DFT results

Within HSE06 on r2SCAN geometries, an O atom (bonded to 1 In, 1 Ga and 2 Zn; 2.82 Å from the defect) at interstitial H (charge -1; as H on metal; nearest metals Zn at 1.7 Å, Zn at 1.7 Å, Zn at 2.4 Å, Zn at 2.5 Å and Zn at 3.0 Å) in InGaZnO$_{4}$ quenched into the amorphous state at 270 K ps⁻¹ (remark: such values missed their lab check; a learned potential made the glass; usually not the lowest form at this charge) is found to have a ¹⁷O NMR quadrupolar coupling parameter C_Q of 3.77 MHz.